amorphous InGaZnO4 of low density (5.24 g/cm³), O atom (neighbours In at 2.13 Å (which has 5 O), In at 2.16 Å (5 O), In at 2.17 Å (4 O), In at 2.23 Å (6 O); 3.47 Å from the defect) at an O vacancy (charge +1; the missing O was bonded to 1 In and 2 Zn; nearest metals Zn at 2.0 Å, In at 2.2 Å, Zn at 2.9 Å, Ga at 3.1 Å and Ga at 3.3 Å)
functional: r2SCAN
remark: a learned potential made the glass; it may ionize in a larger cell; this form is never the stable one in HSE06
s-projected atomic spin population (PAW sphere): 0.010 electrons
p-electron spin moment of the atom within its PAW sphere: 0.022 electrons